Task: estimate the DD-PBE0 on HSE06 geometries result for Al on Hf's site next to interstitial Cu in monoclinic HfO2 (P21/c) (charge -1, spin 1/2, about C1 symmetry, nucleus: Hf with 7 O at 2.08 to 2.28 Å and 1 Cu at 2.60 Å, 2.6 Å from the atom with the most spin) (remark: this charge is never the stable one).
Answer: net spin on the atom (in its Voronoi cell) 0.155 electrons